N3PSn in #4, temperature: 300
functional: Boltzmann equation in PET-MAD, on a structure that the potential relaxed and DFT didn't
MLIP-BTE ⟨κ_lat⟩ at 300 K: 10.94 W/m·K
MLIP-BTE lattice thermal conductivity κL in the best-conducting direction at 300 K: 13.85 W/m·K
κL along the lowest-κ direction at 300 K (MLIP, BTE): 8.79 W/m·K
highest-to-lowest directional ratio of lattice thermal conductivity κl at 300 K obtained by solving the BTE with a machine learning potential (MLP): 1.58
average lattice thermal conductivity without isotope scattering at 300 K from the Boltzmann transport equation with a machine-learned interatomic potential: 11.10 W/m·K
MLIP-predicted mean relative line width of the phonon modes at 300 K from the Peierls-Boltzmann equation: 1.39 %

Cd2AsI in I-42d, temperature: 300
functional: Boltzmann equation in PET-MAD, on a structure that the potential relaxed and DFT didn't
MLIP-BTE ⟨κ_lat⟩ at 300 K: 0.54 W/m·K
MLIP-BTE lattice thermal conductivity κL in the best-conducting direction at 300 K: 0.56 W/m·K
κL along the lowest-κ direction at 300 K (MLIP, BTE): 0.53 W/m·K
highest-to-lowest directional ratio of lattice thermal conductivity κl at 300 K obtained by solving the BTE with a machine learning potential (MLP): 1.05
average lattice thermal conductivity without isotope scattering at 300 K from the Boltzmann transport equation with a machine-learned interatomic potential: 0.54 W/m·K
MLIP-predicted mean relative line width of the phonon modes at 300 K from the Peierls-Boltzmann equation: 8.00 %

AgZn2InPo4 in I-42m, temperature: 300
functional: Boltzmann equation in PET-MAD, on a structure that the potential relaxed and DFT didn't
remark: without scattering by electrons
MLIP-BTE ⟨κ_lat⟩ at 300 K: 4.15 W/m·K
MLIP-BTE lattice thermal conductivity κL in the best-conducting direction at 300 K: 4.24 W/m·K
κL along the lowest-κ direction at 300 K (MLIP, BTE): 3.97 W/m·K
highest-to-lowest directional ratio of lattice thermal conductivity κl at 300 K obtained by solving the BTE with a machine learning potential (MLP): 1.07
average lattice thermal conductivity without isotope scattering at 300 K from the Boltzmann transport equation with a machine-learned interatomic potential: 4.17 W/m·K
lattice thermal conductivity κa at 300 K (Boltzmann transport, ML potential): 4.24 W/m·K

alpha-Cu3O8V2 in #2, temperature: 300
functional: Boltzmann equation in PET-OMat, on a structure that the potential relaxed and DFT didn't
remark: without scattering by spins
MLIP-BTE ⟨κ_lat⟩ at 300 K: 4.93 W/m·K
average lattice thermal conductivity without isotope scattering at 300 K from the Boltzmann transport equation with a machine-learned interatomic potential: 4.95 W/m·K

Li5Mn6O12 in #1, temperature: 300
functional: Boltzmann equation in PET-OMat, on a structure that the potential relaxed and DFT didn't
remark: without scattering by spins
MLIP-BTE ⟨κ_lat⟩ at 300 K: 3.55 W/m·K
MLIP-BTE lattice thermal conductivity κL in the best-conducting direction at 300 K: 5.75 W/m·K
κL along the lowest-κ direction at 300 K (MLIP, BTE): 1.91 W/m·K
highest-to-lowest directional ratio of lattice thermal conductivity κl at 300 K obtained by solving the BTE with a machine learning potential (MLP): 3.02
average lattice thermal conductivity without isotope scattering at 300 K from the Boltzmann transport equation with a machine-learned interatomic potential: 3.56 W/m·K
lattice thermal conductivity κa at 300 K (Boltzmann transport, ML potential): 3.65 W/m·K

Cu2RbTaTe4 in #40, temperature: 300
functional: Boltzmann equation in PET-MAD, on a structure that the potential relaxed and DFT didn't
MLIP-BTE ⟨κ_lat⟩ at 300 K: 0.37 W/m·K
MLIP-BTE lattice thermal conductivity κL in the best-conducting direction at 300 K: 0.58 W/m·K
κL along the lowest-κ direction at 300 K (MLIP, BTE): 0.22 W/m·K
highest-to-lowest directional ratio of lattice thermal conductivity κl at 300 K obtained by solving the BTE with a machine learning potential (MLP): 2.69
average lattice thermal conductivity without isotope scattering at 300 K from the Boltzmann transport equation with a machine-learned interatomic potential: 0.37 W/m·K
MLIP-predicted mean relative line width of the phonon modes at 300 K from the Peierls-Boltzmann equation: 5.35 %

BaCu2Te2 in #62, temperature: 300
functional: Boltzmann equation in PET-MAD, on a structure that the potential relaxed and DFT didn't
MLIP-BTE ⟨κ_lat⟩ at 300 K: 0.65 W/m·K
MLIP-BTE lattice thermal conductivity κL in the best-conducting direction at 300 K: 0.80 W/m·K
κL along the lowest-κ direction at 300 K (MLIP, BTE): 0.52 W/m·K
highest-to-lowest directional ratio of lattice thermal conductivity κl at 300 K obtained by solving the BTE with a machine learning potential (MLP): 1.52
average lattice thermal conductivity without isotope scattering at 300 K from the Boltzmann transport equation with a machine-learned interatomic potential: 0.66 W/m·K
MLIP-predicted mean relative line width of the phonon modes at 300 K from the Peierls-Boltzmann equation: 6.22 %
experiment: thermal conductivity 2.3 W/(m K) (α-BaCu2S2 type, 300 K, as-prepared, degenerate semiconductor)

O2Sn in #136, temperature: 300
functional: Boltzmann equation in PET-MAD, on a structure that the potential relaxed and DFT didn't
MLIP-BTE ⟨κ_lat⟩ at 300 K: 44.96 W/m·K
MLIP-BTE lattice thermal conductivity κL in the best-conducting direction at 300 K: 59.67 W/m·K
κL along the lowest-κ direction at 300 K (MLIP, BTE): 37.61 W/m·K
highest-to-lowest directional ratio of lattice thermal conductivity κl at 300 K obtained by solving the BTE with a machine learning potential (MLP): 1.59
average lattice thermal conductivity without isotope scattering at 300 K from the Boltzmann transport equation with a machine-learned interatomic potential: 47.68 W/m·K
MLIP-predicted mean relative line width of the phonon modes at 300 K from the Peierls-Boltzmann equation: 0.67 %
experiment: thermal conductivity 0.302 W/(cm K), or 30.2 W/(m K) (ceramic, 310.5 K, 98 wt% O2Sn, bulk density 6.56 g/cm3)